First-principles data

[hybrid DFT (HSE06)] V5Ba5O14 (#164), N replacing O (N_O) (2-fold site), on 1 of 14 sublattice sites (remark: doubtful: the cell isn't fully relaxed): density of states within about 0.4 eV of the Fermi energy = 0.003 states/eV per atom, total magnetization of the cell = 6 μ_B, max. atomic spin moment ms = 2.214 μ_B
[DFT (r2SCAN)] CoSi (#14), (001) face, t_film = 9.0 Å: ⟨dNN⟩ = 2.278 angstrom, slab thickness between the outermost nuclei = 7.407 angstrom, smallest interatomic separation = 2.244 angstrom
[DFT (r2SCAN)] AuPt2Te3 (#164), S replacing Te (S_Te), on 1 of 18 sublattice sites: energy of substitution = -0.11 eV
[DFT (r2SCAN)] Ga3Ni2Co2Hf (#115) (remark: doubtful: the cell and its end members may not have kept one structure): enthalpy of mixing ΔH_mix from the P4/mmm end members HfCo4Ga3 and HfNi4Ga3 = 25.94 meV atom⁻¹